Ac2O2Se (Pnma)
functional: r²SCAN+rVV10
B0: 89 GPa

scandium vanadium nitride Sc2VN3 (Immm)
functional: DFT (PBEsol)
B0: 233 GPa

Co12Rh13H7 (R-3m)
functional: r2SCAN meta-GGA
B0: 223 GPa

Fe3RhGe4 (R3)
functional: r2SCAN meta-GGA
B0: 129 GPa

Y2ScZrO5N (P-6m2)
functional: r2SCAN meta-GGA
B0: 171 GPa

lutetium cobalt carbide LuCoC (P2_1/c)
functional: r2SCAN meta-GGA
B0: 104 GPa

PaHfW (P3m1)
functional: r2SCAN meta-GGA
B0: 142 GPa

AsTeCl (P6_3mc)
functional: r²SCAN+rVV10
B0: 31 GPa